Simulation summary

vdW-DF3-opt1 predicts that ordered Ba₀.₅Ca₀.₅AuZn (space group C2/m, no. 12) has a calculated band-gap energy of 0.00 eV.
DSH gives LaScIn₂O₆ (space group R-3, no. 148) a calculated band-gap energy of 5.72 eV.
HSE06 predicts that YScCd (space group I4mm, no. 107) has a formation energy from the elements of -0.20 eV per atom.
SevenNet-l3i5 (machine-learned potential) predicts that Ga₂SiSe (space group I-42d, no. 122) has a formation energy from the elements of -0.21 eV per atom.
HSEsol gives SrRhGe₂Si (space group I4mm, no. 107) a calculated band-gap energy of 0.00 eV.
r²SCAN+rVV10 predicts that BeMn₃Te₄ (space group P3m1, no. 156) (in the BeCd₃Te₄ lattice) has a total magnetic moment per atom of 1.88 μB/atom.
LDA predicts that Cu₄Ni₂Sn₃Sb₃ (space group R32, no. 155) (under biaxial strain of +2% in the (11-20) plane) has a density of states N(E) averaged over approximately E_F ± 0.4 eV of 0.402 states/eV per atom and a direction-averaged in-plane stress σ_ip (positive for tension) of 2.939 GPa.
PBEsol predicts that InSeF (space group P6₃mc, no. 186) (remark: doubtful: the gap is so narrow that the bands may be crossed or inverted) has a calculated minimum direct energy gap of 0.041 eV.
LDA gives Ta₃C₂ (space group P-3m1, no. 164) a mean atomic volume of 12.4 Å³ per atom.
HSE06 gives AlSi₅Mo₂Ru₄ (space group I4/mmm, no. 139) a density of states N(E) averaged over approximately E_F ± 0.4 eV of 0.420 states/eV per atom.
r2SCAN gives SnSi₅ (space group Imm2, no. 44) (remark: doubtful) an electron band mass of 0.26 m0.
PBEsol gives Pt₂AuCu (space group P4/mmm, no. 123) an elastic Debye temperature θ_D of 231.4 K.